First-principles data

Q: What does GGA-PBEsol give for tetragonal CaCdO2 (space group P4/mmm, no. 123)?
A: The density ρ is 5.383 g/cm^3, the mean distance to the closest neighbouring atom is 2.256 Å, the a-axis length is 4.253 Å, the unit cell dimension c is 3.146 Å and the ⟨d⟩ from the Cd site to its 4 NNs is 2.127 Å.

Task: estimate the GFN1-xTB (tight binding) result for orthorhombic Ga3AlAsP2Sb (space group Aem2, no. 39).
Answer: E − E(Pmm2 ordering) -0.738 meV atom⁻¹